DFT results

AuPd2Zr2 (space group Cmcm, orthorhombic)
functional: PET-OMat-S (machine-learned potential)
shear modulus (Hill average): 37.93 GPa
Young's modulus (Hill average): 104.0 GPa
Poisson's ratio (Hill average): 0.370
longitudinal speed of sound in a polycrystal: 4.173 km/s
transverse speed of sound in a polycrystal: 1.893 km/s
elastic Debye temperature: 239.9 K